DFT results

Compound & Symmetry & Functional & Result \\
\hline
orthorhombic La$_{3}$Ru$_{2}$Pd$_{2}$Ge$_{4}$ & Immm, no. 71 & r²SCAN & average volume of lanthanum atoms by Bader partitioning 22.0 Å^3; average volume of ruthenium atoms by Bader partitioning 18.8 Å^3; average volume of palladium atoms by Bader partitioning 24.2 Å^3; average volume of germanium atoms by Bader partitioning 19.9 Å^3 \\
cubic Rh$_{2}$TiAl & Fm$\bar{3}$m, no. 225 & r²SCAN & average volume of rhodium atoms by Bader partitioning 20.4 Å^3; average volume of titanium atoms by Bader partitioning 8.9 Å^3; average volume of aluminum atoms by Bader partitioning 6.3 Å^3 \\